Calculated properties

Crystal, System, Method, Remark, Bader charge on Hf in the ground state [e], Bader charge of Hf with the core hole (hole charge included) [e]
amorphous HfO2 with 6.7 F per nm², "surface Hf atom (bonded to 5 O and F, and to Cl of the adsorbate; 3.4 Å below the adsorbate-free surface's top heavy atom) beside intact adsorbed ZrCl4, coverage 0.84 per nm²", r2SCAN on r2SCAN+rVV10 geometries, "one small patch, and a learned potential made the glass; the surface is metastable, as it has a lower form; a bond of the surface opens", 2.63, 2.77